hexagonal Ba5Ca (P-62m, hexagonal)
functional: r²SCAN
unit cell dimension a: 7.653 angstrom
c lattice constant: 7.257 angstrom
D_calc: 3.278 g/cc
mean nearest-neighbour distance: 4.368 angstrom
minimum distance between any two atoms: 4.323 angstrom

rhombohedral FrCrSe2 (R3m, rhombohedral)
functional: r²SCAN
maximum atom-resolved spin moment: 3.246 μB

orthorhombic YVO3 (001), 10.4 Å film
functional: HSE06
remark: doubtful: it includes the strain energy of another functional's geometry
surface energy: 1.55 J/m2

orthorhombic Ti3MoSi4 (Cmc21, orthorhombic), neutral Mo vacancy defect (Vac_{Mo}), 32-atom cell, from the pure elements
functional: MACE-MPA-0 (machine-learned potential)
ΔEf: 1.84 eV

tetragonal TiRuZn (I4mm, tetragonal), neutral antisite Zn on the Ru sublattice (Zn_{Ru}), 27-atom cell, from the pure elements
functional: TM
remark: doubtful: it includes the strain energy of another functional's geometry
ΔEf: 1.48 eV

double perovskite La2NiTiO6 (010), 8.3 Å film
functional: r²SCAN
ionization energy: 5.41 eV

hexagonal Hf4AlC2Se (11-20) (P-6m2, hexagonal), 6.6 Å film
functional: PBEsol
density of electronic states g(E) within roughly 0.2 eV on either side of the Fermi level: 0.581 states/eV per atom

Hf3S3Se2Te, 2D slab
functional: WC
remark: doubtful
EA: 4.99 eV

A15 Cr3Ge, Ge-site Ni (Ni_{Ge}), 1 in 8
functional: OFR2
density of electronic states g(E) within roughly 0.4 eV on either side of the Fermi level: 0.776 states/eV per atom

monoclinic BaPdIn (010) (C2/m, monoclinic), 7.1 Å film
functional: r²SCAN
workfunction: 2.90 eV

Nb4NiAs (P4/mcc)
functional: AM05
density of electronic states g(E) within roughly 0.4 eV on either side of the Fermi level: 0.883 states/eV per atom

Sn4SiGe3 (Pmm2)
functional: HSE06
density of electronic states g(E) within roughly 0.4 eV on either side of the Fermi level: 0.057 states/eV per atom

trigonal CdHgZnTe3 (P3m1, trigonal)
functional: PET-OMAD-S (machine-learned potential)
formation energy from the elements: -0.29 eV atom⁻¹

tetragonal HfNi2Si2 (I4/mmm, tetragonal)
functional: r²SCAN
density of electronic states g(E) within roughly 0.4 eV on either side of the Fermi level: 0.530 states/eV per atom

rhombohedral Cd4ZnSe5 (11-20) (R3m, rhombohedral), 4.2 Å film
functional: r²SCAN
EA: 3.65 eV

monoclinic Ga2Al3P5 (C2, monoclinic), Al-site Cd (Cd_{Al}) (site 2 of 2), 1 in 9
functional: PBEsol+D3(BJ)
remark: doubtful: it includes the strain energy of another functional's geometry
substitution energy: 2.05 eV

chalcopyrite ZnSnAs2 (I-42d, tetragonal), Zn-site Rh (Rh_{Zn}), 1 in 8
functional: AK13
calculated E_LUMO − E_HOMO: 0.000 eV

BaY2S3 (P-3m1), (10-10) surface, 13.8 Å film
functional: r²SCAN
surface energy: 1.21 J/m2

hexagonal Ba3Al5 (P63/mmc, hexagonal), Al-site Ge (Ge_{Al}) (3-fold site), 1 in 20
functional: r²SCAN
density of electronic states g(E) within roughly 0.4 eV on either side of the Fermi level: 0.404 states/eV per atom

TaTi2WMo2 (P4/mmm)
functional: MACE-MPA-0 (machine-learned potential)
arithmetic mean of the Voigt and Reuss shear moduli: 33.84 GPa
Hill-averaged Young's modulus: 95.09 GPa
elastic stiffness constant C11: 256.6 GPa
elastic stiffness constant C12: 123.8 GPa
elastic stiffness constant C13: 122.8 GPa
elastic stiffness constant C33: 251.2 GPa

Ta3Mo5 (I4mm), (100) surface, 6.7 Å film
functional: PBEsol
density of electronic states g(E) within roughly 0.2 eV on either side of the Fermi level: 0.989 states/eV per atom

trigonal Ca2Cu4SiGe (P-3m1, trigonal)
functional: PET-OMAD-S (machine-learned potential)
arithmetic mean of the Voigt and Reuss shear moduli: 40.07 GPa
Hill-averaged Young's modulus: 99.14 GPa
elastic stiffness constant C11: 181.6 GPa
elastic stiffness constant C12: 52.39 GPa
elastic stiffness constant C13: 16.33 GPa
elastic stiffness constant C33: 84.73 GPa

monoclinic SnSSe (C2/m, monoclinic), 2D slab, 2 layers
functional: rVV10
remark: doubtful
effective mass of electrons: 0.37 m₀

KH4F5 (I41/a)
functional: HSE06
calculated widest gap in the density of states around EF: 9.796 eV
calculated E_LUMO − E_HOMO: 9.796 eV

cubic ZrRu3C (Pm-3m, cubic)
functional: LDA
density of electronic states g(E) within roughly 0.4 eV on either side of the Fermi level: 0.347 states/eV per atom

tetragonal FeGa5 (I4/mcm, tetragonal), Ga-site Si (Si_{Ga}) (2-fold site), 1 in 20
functional: HSE06
remark: doubtful
M_tot per cell: 8.398 μB

orthorhombic Ti5VGa6 (Immm, orthorhombic), neutral antisite Ga on the Ti sublattice (Ga_{Ti}) (site 2 of 3), 36-atom cell
functional: r²SCAN
density of electronic states g(E) within roughly 0.4 eV on either side of the Fermi level: 0.585 states/eV per atom

hexagonal TiPdGe (11-20) (P63mc, hexagonal), 8.4 Å film
functional: r²SCAN
workfunction: 4.37 eV

trigonal ScU3Re8 (P3m1, trigonal)
functional: MACE-MPA-0 (machine-learned potential)
remark: doubtful: the cell and its end members may not have kept one structure
alloy formation enthalpy from the P63/mmc parent compounds URe2 and ScRe2: 42.81 meV atom⁻¹

Cd2Zn2SeTe3 (P-4m2), Au substituting for Cd, 1 in 8
functional: LAK
calculated widest gap in the density of states around EF: 1.109 eV
calculated E_LUMO − E_HOMO: 0.000 eV

WIr, (110) film, about 8 Å thick, with Al for the outermost Ir
functional: r²SCAN
calculated energy band gap: 0.00 eV

In4Al2N5As (Cm), neutral In vacancy (site 1 of 4), 36-atom cell, from the pure elements
functional: r2SCAN+D3(BJ)
ΔEf: 3.57 eV